Computed values

We ran DFT-HSE06 on a Co-for-Pd substitution in L12 PdCu3 in Pm-3m, #221 (1-in-8 replacement) (remark: doubtful: it includes the strain energy of another functional's geometry) and found that its substitution energy is 0.65 eV. When an Al-for-Hg substitution (site 2 of 2) in Cd4Hg2Se5Te in P3m1, #156 (1-in-6 replacement) is calculated with BLYP+D3 (remark: doubtful: it includes the strain energy of another functional's geometry), the substitution energy is -1.65 eV. When a Se-for-As substitution (site 5 of 5) in ordered InP0.125As0.875 in Pmm2, #25 (1-in-14 replacement) is calculated with MS-B86bl (remark: doubtful: it includes the strain energy of another functional's geometry), the substitution energy is 0.05 eV. When a Hf-for-Y substitution in Y4SiSb2 in I-42d, #122 (1-in-16 replacement) is calculated with DFT-PBEsol, the substitution energy is 1.12 eV. When V substituting for Ta in Sr2ZrTaO6 in P-1 (1 in 4) is calculated with DFT-PBEsol, the substitution energy is -0.30 eV. We ran r²SCAN+SOC on a Mg-for-Ag substitution in MoPd9Ag2 in P4/mmm, #123 (1-in-4 replacement) and found that its substitution energy is -1.73 eV. When a Cd-for-Al substitution (13-fold site) in Co3CuAl4 in P4/mmm, #123 (1-in-16 replacement) is calculated with MACE-MPA-0 (machine-learned potential), the substitution energy is 1.64 eV. We ran SevenNet-0 (machine-learned potential) on a Li-for-Co substitution in gamma′-TiCo3 (1-in-24 replacement) and found that its substitution energy is 0.60 eV.